Cu3Cd2Zn2Al3Te8Se2 (space group P1) by r²SCAN → magnetization M 0.0 Bohr magnetons per atom
Pr4Th6H6Se15 (space group P-6) by HSE (remark: 4f levels left out) → theoretical VBM–CBM gap 1.7 eV
monoclinic K4MgO3 (space group P21, monoclinic) by r2SCAN+rVV10 → magnetization M 0.0 Bohr magnetons per atom
orthorhombic AlI6Y (space group Fdd2, orthorhombic) by r2SCAN+rVV10 → B_0 14 GPa